crystal & space group & functional & result \\
\hline
WMo5 & Cmmm & r²SCAN & ξ$_{clean}$ (r²SCAN) 2482 nm; intrinsic London penetration depth calculated with r²SCAN 29 nm; λ$_{ep}$⟨(ħω)²⟩ with the r²SCAN functional 221 meV²; logarithmic average phonon frequency ω$_{log}$ in r2SCAN 22.4 meV \\
orthorhombic Sc$_2$SbO & No. 59 & r²SCAN & ξ$_{clean}$ (r²SCAN) 2260 nm; intrinsic London penetration depth calculated with r²SCAN 69 nm; λ$_{ep}$⟨(ħω)²⟩ with the r²SCAN functional 271 meV²; ω$_{ln}$ 18.5 meV \\
Pr2Ni2Cd & P4/mbm & r²SCAN & ξ$_{clean}$ (r²SCAN) 624 nm; intrinsic London penetration depth calculated with r²SCAN 69 nm; λ$_{ep}$⟨(ħω)²⟩ with the r²SCAN functional 68 meV²; logarithmic average phonon frequency ω$_{log}$ in r2SCAN 10.5 meV \\